Simulation summary

| crystal | space group | functional | result |
|---|---|---|---|
| Sc2Ir5GaSi2 | P4/mbm | r2SCAN meta-GGA | Sc 3d electron count per atom (filled states) 1.8; Sc 3d-band center vs. E_F (occupied states) -3.08 eV; Ir 5d electron count per atom (filled states) 8.1; Ir 5d-band center vs. E_F (occupied states) -3.46 eV; Ga 4s electron count per atom (filled states) 1.2; Ga 4s-band center vs. E_F (occupied states) -7.69 eV |
| TmNi4In | F-43m | r2SCAN meta-GGA | In 5p electron count per atom (filled states) 2.3; In 5p-band center vs. E_F (occupied states) -3.74 eV |
| Pd4Pt7In | P-1 | r2SCAN meta-GGA | Pd 4d electron count per atom (filled states) 9.3; Pd 4d-band center vs. E_F (occupied states) -2.68 eV; Pt 5d electron count per atom (filled states) 9.0; Pt 5d-band center vs. E_F (occupied states) -3.14 eV; In 5s electron count per atom (filled states) 1.1; In 5s-band center vs. E_F (occupied states) -7.16 eV |
| La2Pt3SnGe4 | P-4m2 | r2SCAN meta-GGA | La 5d electron count per atom (filled states) 2.2; La 5d-band center vs. E_F (occupied states) -2.88 eV; La 4f electron count per atom (filled states) 0.2; La 4f-band center vs. E_F (occupied states) -1.97 eV; Pt 5d electron count per atom (filled states) 8.9; Pt 5d-band center vs. E_F (occupied states) -3.92 eV |
| TlLaSe2 | P6_3/mmc | r2SCAN+rVV10 | Tl 6s electron count per atom (filled states) 1.9; mean energy of the filled thallium 6s states measured from the valence band edge -4.44 eV; Tl 6p electron count per atom (filled states) 0.9; La 5d electron count per atom (filled states) 1.8; La 4f electron count per atom (filled states) 0.2; mean energy of the filled lanthanum 4f states measured from the valence band edge -1.37 eV |
| CaZnIrO5 | C2/c | r2SCAN meta-GGA | Zn 3d electron count per atom (filled states) 9.9; mean energy of the filled zinc 3d states measured from the valence band edge -5.08 eV; Ir 5d electron count per atom (filled states) 6.0; mean energy of the filled iridium 5d states measured from the valence band edge -5.00 eV; O 2p electron count per atom (filled states) 5.0; mean energy of the filled oxygen 2p states measured from the valence band edge -3.22 eV |
| Sr6BiP2I3 | C2/m | r2SCAN+rVV10 | I 5p electron count per atom (filled states) 5.7; mean energy of the filled iodine 5p states measured from the valence band edge -4.42 eV |
| Sr3Cu2Zn4 | P-6m2 | r2SCAN meta-GGA | Cu 3d electron count per atom (filled states) 9.9; Cu 3d-band center vs. E_F (occupied states) -2.89 eV; Zn 3d electron count per atom (filled states) 10; Zn 3d-band center vs. E_F (occupied states) -7.43 eV |
| ZrSe2S | P2_1/m | r2SCAN+rVV10 | Zr 4d electron count per atom (filled states) 2.7; Se 4p electron count per atom (filled states) 4.2; mean energy of the filled selenium 4p states measured from the valence band edge -2.71 eV; S 3p electron count per atom (filled states) 4.7; mean energy of the filled sulfur 3p states measured from the valence band edge -2.63 eV |
| Ti4Mn3Ga | Pmmm | r2SCAN meta-GGA | Ga 4p electron count per atom (filled states) 2.7; Ga 4p-band center vs. E_F (occupied states) -2.81 eV |
| Rb2AgBiF6 | P2_1/c | r2SCAN meta-GGA | Rb 4p electron count per atom (filled states) 6.0; mean energy of the filled rubidium 4p states measured from the valence band edge -9.88 eV; Ag 4d electron count per atom (filled states) 9.9; mean energy of the filled silver 4d states measured from the valence band edge -1.18 eV; Bi 6s electron count per atom (filled states) 1.8; mean energy of the filled bismuth 6s states measured from the valence band edge -8.61 eV |
| Ba2Zn4GaSn3 | P-4m2 | r2SCAN meta-GGA | Ga 4p electron count per atom (filled states) 2.7; Ga 4p-band center vs. E_F (occupied states) -2.49 eV; Sn 5s electron count per atom (filled states) 1.7; Sn 5s-band center vs. E_F (occupied states) -7.39 eV; Sn 5p electron count per atom (filled states) 3.8; Sn 5p-band center vs. E_F (occupied states) -2.38 eV |
| Ba8Ag2In | C2/m | r2SCAN meta-GGA | Ba 5p electron count per atom (filled states) 6.0; Ba 5p-band center vs. E_F (occupied states) -14.63 eV; Ag 4d electron count per atom (filled states) 9.9; Ag 4d-band center vs. E_F (occupied states) -4.91 eV; In 5s electron count per atom (filled states) 1.7; In 5s-band center vs. E_F (occupied states) -4.79 eV |
| Sc2IrSi2 | P4/mbm | r2SCAN meta-GGA | Sc 3d electron count per atom (filled states) 1.9; Sc 3d-band center vs. E_F (occupied states) -2.09 eV; Ir 5d electron count per atom (filled states) 8.1; Ir 5d-band center vs. E_F (occupied states) -3.08 eV; Si 3p electron count per atom (filled states) 3.1; Si 3p-band center vs. E_F (occupied states) -3.52 eV |
| Tl3FeO6 | Cmc21 | r2SCAN meta-GGA | O 2p electron count per atom (filled states) 4.9; O 2p-band center vs. E_F (occupied states) -2.77 eV |
| K2NpSnS4 | P2/m | r2SCAN+rVV10 | K 3p electron count per atom (filled states) 6.0; mean energy of the filled potassium 3p states measured from the valence band edge -14.05 eV; Np 6d electron count per atom (filled states) 2.3; Np 5f electron count per atom (filled states) 3.9; mean energy of the filled neptunium 5f states measured from the valence band edge -1.33 eV; Sn 5s electron count per atom (filled states) 1.9 |
| C19H15ClN2O | P-1 | r2SCAN+rVV10 | N 2p electron count per atom (filled states) 3.2; mean energy of the filled nitrogen 2p states measured from the valence band edge -5.39 eV; Cl 3p electron count per atom (filled states) 5.1; mean energy of the filled chlorine 3p states measured from the valence band edge -4.19 eV |
| Nb2Rh2GaSb | I-42d | r2SCAN meta-GGA | Ga 4p electron count per atom (filled states) 2.4; mean energy of the filled gallium 4p states measured from the valence band edge -2.18 eV; Sb 5s electron count per atom (filled states) 1.4; mean energy of the filled antimony 5s states measured from the valence band edge -10.38 eV; Sb 5p electron count per atom (filled states) 3.4; mean energy of the filled antimony 5p states measured from the valence band edge -3.76 eV |
| LaTiSi2O7 | C2 | r2SCAN+U | Si 3p electron count per atom (filled states) 0.9; mean energy of the filled silicon 3p states measured from the valence band edge -6.39 eV; O 2p electron count per atom (filled states) 5.0; mean energy of the filled oxygen 2p states measured from the valence band edge -4.77 eV |
| Ca3LaSb3 | P2_13 | r2SCAN+rVV10 | La 5d electron count per atom (filled states) 2.1; La 4f electron count per atom (filled states) 0.2; mean energy of the filled lanthanum 4f states measured from the valence band edge -1.14 eV; Sb 5s electron count per atom (filled states) 1.7; mean energy of the filled antimony 5s states measured from the valence band edge -8.58 eV; Sb 5p electron count per atom (filled states) 4.5 |
| Hf(HPO3)2 | P-3 | r2SCAN+rVV10 | Hf 5d electron count per atom (filled states) 1.7; mean energy of the filled hafnium 5d states measured from the valence band edge -3.81 eV; H 1s electron count per atom (filled states) 1.0; mean energy of the filled hydrogen 1s states measured from the valence band edge -3.58 eV; P 3p electron count per atom (filled states) 1.4; mean energy of the filled phosphorus 3p states measured from the valence band edge -5.11 eV |
| YScPt2 | P4/mmm | r2SCAN meta-GGA | Y 4d electron count per atom (filled states) 2.1; Y 4d-band center vs. E_F (occupied states) -3.08 eV; Sc 3d electron count per atom (filled states) 1.8; Sc 3d-band center vs. E_F (occupied states) -3.05 eV; Pt 5d electron count per atom (filled states) 9.0; Pt 5d-band center vs. E_F (occupied states) -3.65 eV |
| BiMnTeO6 | P2_1/c | r2SCAN+U | Te 5s electron count per atom (filled states) 0.7; mean energy of the filled tellurium 5s states measured from the valence band edge -10.30 eV; Te 5p electron count per atom (filled states) 1.2; mean energy of the filled tellurium 5p states measured from the valence band edge -6.30 eV; O 2p electron count per atom (filled states) 5.0; mean energy of the filled oxygen 2p states measured from the valence band edge -3.53 eV |
| ScAgGa2 | Pnma | r2SCAN meta-GGA | Ga 4p electron count per atom (filled states) 2.5; Ga 4p-band center vs. E_F (occupied states) -3.77 eV |
| CoPd2Te6 | P-31m | r2SCAN+rVV10 | Co 3d electron count per atom (filled states) 8.0; Co 3d-band center vs. E_F (occupied states) -1.82 eV; Pd 4d electron count per atom (filled states) 9.1; Pd 4d-band center vs. E_F (occupied states) -3.79 eV; Te 5s electron count per atom (filled states) 1.9; Te 5s-band center vs. E_F (occupied states) -11.65 eV |
| YAmN2 | R-3m | r2SCAN meta-GGA | Y 4d electron count per atom (filled states) 1.4; Y 4d-band center vs. E_F (occupied states) -2.72 eV; Am 6d electron count per atom (filled states) 1.5; Am 6d-band center vs. E_F (occupied states) -2.88 eV; Am 5f electron count per atom (filled states) 6.3; Am 5f-band center vs. E_F (occupied states) -0.89 eV |
| NiPdIn2 | Fm-3m | r2SCAN meta-GGA | In 5p electron count per atom (filled states) 2.2; In 5p-band center vs. E_F (occupied states) -4.02 eV |
| Ca2Pd3In | R-3m | r2SCAN meta-GGA | Pd 4d electron count per atom (filled states) 9.5; Pd 4d-band center vs. E_F (occupied states) -2.93 eV; In 5s electron count per atom (filled states) 1.3; In 5s-band center vs. E_F (occupied states) -6.17 eV; In 5p electron count per atom (filled states) 2.7; In 5p-band center vs. E_F (occupied states) -2.59 eV |
| Sc2TeO6 | P321 | r2SCAN meta-GGA | O 2p electron count per atom (filled states) 5.0; mean energy of the filled oxygen 2p states measured from the valence band edge -2.05 eV |
| CaPd2In | P6_3/mmc | r2SCAN meta-GGA | Pd 4d electron count per atom (filled states) 9.5; Pd 4d-band center vs. E_F (occupied states) -2.90 eV; In 5s electron count per atom (filled states) 1.4; In 5s-band center vs. E_F (occupied states) -5.74 eV; In 5p electron count per atom (filled states) 2.2; In 5p-band center vs. E_F (occupied states) -2.78 eV |
| MgIrGe | P-62m | r2SCAN meta-GGA | Ir 5d electron count per atom (filled states) 8.3; Ir 5d-band center vs. E_F (occupied states) -3.06 eV; Ge 4s electron count per atom (filled states) 1.5; Ge 4s-band center vs. E_F (occupied states) -9.78 eV; Ge 4p electron count per atom (filled states) 3.4; Ge 4p-band center vs. E_F (occupied states) -4.10 eV |
| LaZn5Al7 | Imm2 | r2SCAN meta-GGA | La 5d electron count per atom (filled states) 2.7; La 5d-band center vs. E_F (occupied states) -2.82 eV; La 4f electron count per atom (filled states) 0.2; La 4f-band center vs. E_F (occupied states) -1.08 eV; Zn 3d electron count per atom (filled states) 9.9; Zn 3d-band center vs. E_F (occupied states) -8.16 eV |